DFT results

r2SCAN+rVV10 predicts that the reaction MoCl5 → MoCl4* + Cl* at a full inhibitor layer of (dimethylamino)trimethylsilane (bound by SiMe3(NMe2) + H* → SiC3H9* + C2H7N; 3.9 per nm²), less one molecule per cell, on a-Ta₂O₅ with an OH site density of 4.7 sites/nm² (1.27 nm² cell) (remark: an unconfirmed saddle; one patch of a glass that a learned potential made; the slab has a lower form) has a Bader charge of the reacting Ta atom at the transition state of 3.02 e, a Bader charge of the reacting O atom at the transition state of -1.19 e, a Bader charge of the reacting Mo atom at the transition state of 2.13 e and a Bader charge of the reacting Cl atom at the transition state of -0.53 e.